Computed values

At the PBEsol + transition-state theory with r²SCAN vibrations level, interstitial Mo in Al8Mo3 (C2/m) (cell with β = 101°) (remark: the same calculation in r2SCAN missed its lab check on diffusion in compounds; its lowest form is Mo on Al's site plus Al interstitial; a lower path may exist) shows a lg D of the migrating defect in the [010] direction (b axis), D in cm² s⁻¹, 300 °C of -10.1. According to r²SCAN + transition-state theory with r²SCAN vibrations, the Mo adatom on MoSi2(110) (C11b, Mo/Si termination) (unreconstructed surface) (remark: this method missed its lab check on pure metals' adatoms; its lowest form is Mo on Si's site plus Si adatom; uses lower magnetic states in which it wasn't relaxed; this ideal face wouldn't be stable in equilibrium) has a log10 D_defect (cm²/s) at 300 °C, ∥ [-110] of -18.5.